DFT results

At the r2SCAN+D4 level, Cs2Tl2Br3Cl3 [Fmm2] (+1.6% uniaxial strain along [010], other dimensions held) shows an electron band mass of 0.29 mₑ.
At the MEAM (force field) level, Co<sub>5</sub>Fe<sub>3</sub> [Amm2, No. 38] shows an average volume per atom of 11 Å³ per atom.
According to PBEsol, BiF<sub>6</sub>K<sub>2</sub>Na [P4/mmm, No. 123] has a ΔH<sub>f</sub> of -2.6 eV atom⁻¹.
At the PBEsol level, nitratine (NNaO<sub>3</sub>) ([11-20] axis strained by +1%, remaining dimensions unchanged) shows a calculated E<sub>g</sub> of 3.0 eV.